Zr5Fe4Co in P4/mmm
functional: DFT-HSE06
net magnetic moment: 0.5 μB per atom

Mn4Co3Ni in I4/mmm, (100) surface, 6.0 Å film
functional: DFT-HSE06
net magnetic moment: 2.7 μB per atom

tetragonal CoPtNi$_2$(1 0 0) in I-4m2, 7.2 Å thick film
functional: DFT-r2SCAN
net magnetic moment: 1.0 μB per atom

monoclinic RhSeSO$_8$ in Cm
functional: r²SCAN+D3(BJ)
net magnetic moment: 0.1 μB per atom

MoSn2O6 in P42/mnm, (001) surface, 14.6 Å film
functional: DFT-HSE06
net magnetic moment: 0.1 μB per atom

Gd2SCl4 in C2/c, (001) surface, 6.8 Å film
functional: DFT-r2SCAN
net magnetic moment: 2.0 μB per atom

monoclinic Ca$_2$CoTeO$_6$(0 1 0) in P2$_1$/c, 11.2 Å thick film
functional: DFT-r2SCAN
net magnetic moment: 0.4 μB per atom

CrPdP, (10-10)-oriented film, ~11 Å thick, outermost Cr replaced by Mn
functional: DFT-PBEsol
net magnetic moment: 1.1 μB per atom

orthorhombic Fr$_2$Ni$_3$S$_4$(1 1 0) in Fmmm, 10.1 Å thick film
functional: DFT-PBEsol
net magnetic moment: 0.1 μB per atom

tetragonal VPd$_2$Cu(1 1 0) in P4/mmm, 3.8 Å thick film
functional: PBEsol+SOC
net magnetic moment: 0.5 μB per atom

trigonal Li$_2$ReBr$_6$ in P-31m, 2D slab, 2 layers thick
functional: rVV10
remark: not the ground state
net magnetic moment: 0.3 μB per atom

tetragonal Hf$_5$VNb$_2$Co$_4$ in I4/mmm
functional: DFT-r2SCAN
net magnetic moment: 0.5 μB per atom